When C at N's lattice site in an m-ZrO2(010) stack between TiN(001) electrodes, excess O 5.5 nm⁻² (at interface 1, in the electrode monolayer next to the oxide, with 5 Ti–defect bonds, 9.2×10¹³ cm⁻²) is calculated with DFT-HSE06 (remark: one site in one model; only its sign was checked against measurements), the change in electron barrier height, ΔΦ_B,n (positive = higher EWF) is 0.07 eV. When interstitial O in a Pt(111)/m-HfO2(010)/Pt(111) stack (1.9 Å from the outermost electrode layer at interface 2, areal density 9.4×10¹³ cm⁻²) is calculated with DFT-r2SCAN (remark: one site in one model; only its sign was checked against measurements), the change in electron barrier height, ΔΦ_B,n (positive = higher EWF) is 0.20 eV. We ran DFT-r2SCAN on C at N's lattice site in an m-HfO2(010) stack between TiN(001) electrodes, excess O 3.7 nm⁻² (at interface 1, in the electrode monolayer next to the oxide, with 5 Ti–defect bonds, 9.4×10¹³ cm⁻²) (remark: one site in one model; only its sign was checked against measurements) and found that its change in electron barrier height, ΔΦ_B,n (positive = higher EWF) is 0.00 eV. When substitutional La on the Mo site in the Mo(110)/amorphous SiO2/Mo(110) stack with 1.8 extra O atoms per nm² (site coordinated to 6 Mo and 2 O, 1.6 Å from the electrode's surface plane at interface 1, 8.9×10¹³ cm⁻²) is calculated with DFT-PBEsol (remark: one site in one model; the defect moves or rebonds away from this site; includes a wider rearrangement of the stack; only its sign was checked against measurements), the change in electron barrier height, ΔΦ_B,n (positive = higher EWF) is -0.55 eV. We ran DFT-PBEsol on a vacant O site in a metal–insulator–metal structure of orthorhombic Hf0.5Zr0.5O2 and (111)-oriented TiN electrodes with 5.6 extra O atoms per square nanometer (site coordinated to 2 Hf and 3 Ti, 1.5 Å from the electrode's surface plane at interface 1, 6.3×10¹³ cm⁻²) (remark: one site in one model; the defect moves or rebonds away from this site; the oxide holds a little charge at the Fermi level; only its sign was checked against measurements) and found that its change in electron barrier height, ΔΦ_B,n (positive = higher EWF) is 0.09 eV. We ran DFT-r2SCAN on interstitial O in a heterostructure of amorphous HfO2 between Ti3AlC(001) electrodes (electrode side of interface 1, 4.0 Å from the interface, 7.2×10¹³ /cm²) (remark: one site in one model; the oxide holds a little charge at the Fermi level; only its sign was checked against measurements) and found that its change in electron barrier height, ΔΦ_B,n (positive = higher EWF) is 0.00 eV. When O interstitial in an amorphous HfO2 stack between TaN(001) electrodes with 4.8 nm⁻² excess O (1.9 Å from the outermost electrode layer at interface 2, areal density 8.0×10¹³ cm⁻²) is calculated with DFT-PBEsol (remark: one site in one model; includes a wider rearrangement of the stack; only its sign was checked against measurements), the change in electron barrier height, ΔΦ_B,n (positive = higher EWF) is 0.14 eV. When substitutional N on the O site in the W(001)/orthorhombic Hf0.5Zr0.5O2/W(001) stack (site coordinated to 1 W and 2 Zr, 1.8 Å from the electrode's surface plane at interface 2, 7.5×10¹³ cm⁻²) is calculated with DFT-HSE06 (remark: one site in one model; only its sign was checked against measurements), the change in electron barrier height, ΔΦ_B,n (positive = higher EWF) is -0.05 eV. We ran DFT-PBEsol on substitutional Al_N in the a-SiO2-based stack between TiN(001) electrodes, O excess 1.7 nm⁻² (distance 2.0 Å to the electrode's outermost atomic plane, interface 1, bonds to 5 Ti, 8.6×10¹³ cm⁻²) (remark: one site in one model; the defect moves or rebonds away from this site; only its sign was checked against measurements) and found that its change in electron barrier height, ΔΦ_B,n (positive = higher EWF) is -0.30 eV. We ran LAK on interstitial O in a W(110)/m-HfO2(010)/W(110) stack (1.6 Å from the outermost electrode layer at interface 2, areal density 9.4×10¹³ cm⁻²) (remark: one site in one model; only its sign was checked against measurements) and found that its change in electron barrier height, ΔΦ_B,n (positive = higher EWF) is 0.05 eV. When a Ta vacancy in a stack of monoclinic HfO2(001) between TaC(001) electrodes (electrode termination layer at interface 1, bonded to 5 C and 1 O atoms, sheet density 7.5×10¹³/cm²) is calculated with DFT-PBEsol (remark: one site in one model; only its sign was checked against measurements), the change in electron barrier height, ΔΦ_B,n (positive = higher EWF) is 0.13 eV. When interstitial N in a TaN(001)/a-SiO2/TaN(001) stack with an excess of 4.0 O per nm² (2.0 Å from the outermost electrode layer at interface 1, areal density 8.0×10¹³ cm⁻²) is calculated with LAK (remark: one site in one model; includes a wider rearrangement of the stack; another form of the defect shifts it differently; only its sign was checked against measurements), the change in electron barrier height, ΔΦ_B,n (positive = higher EWF) is 0.34 eV. When hydrogen interstitial in an tungsten(110)/amorphous Al2O3/tungsten(110) stack (1.1 Å from the outermost electrode layer at interface 1, areal density 8.8×10¹³ cm⁻²) is calculated with DFT-r2SCAN (remark: one site in one model; another form of the defect shifts it differently; only its sign was checked against measurements), the change in electron barrier height, ΔΦ_B,n (positive = higher EWF) is -0.15 eV. When V_O in TiN(001)/a-Al2O3/TiN(001) with 5.2 additional O/nm² (site coordinated to 2 Al and 1 Ti, 1.9 Å from the electrode's surface plane at interface 1, 8.6×10¹³ cm⁻²) is calculated with DFT-PBEsol (remark: one site in one model; includes a wider rearrangement of the stack; only its sign was checked against measurements), the change in electron barrier height, ΔΦ_B,n (positive = higher EWF) is -0.59 eV. When an O vacancy in a stack of amorphous SiO2 between Pt(111) electrodes (3.8 Å from the electrode's outer plane at interface 1, in the amorphous SiO2, at a site bonded to 2 Si, 9.9×10¹³ per cm²) is calculated with DFT-HSE06 (remark: one site in one model; includes a wider rearrangement of the stack; run without spin; only its sign was checked against measurements), the change in electron barrier height, ΔΦ_B,n (positive = higher EWF) is 0.03 eV. We ran DFT-HSE06 on interstitial H in an amorphous Al2O3 stack with Mo(110) electrodes on both sides and 6.2 extra O per nm² (electrode side of interface 1, 3.3 Å from the interface, 8.9×10¹³ /cm²) (remark: one site in one model; only its sign was checked against measurements) and found that its change in electron barrier height, ΔΦ_B,n (positive = higher EWF) is -0.03 eV. When O_i in the W(110)-electrode/amorphous SiO2/W(110)-electrode stack with 1.8 nm⁻² of excess O (1.2 Å from the outermost electrode layer at interface 1, areal density 8.8×10¹³ cm⁻²) is calculated with LAK (remark: one site in one model; only its sign was checked against measurements), the change in electron barrier height, ΔΦ_B,n (positive = higher EWF) is 0.09 eV.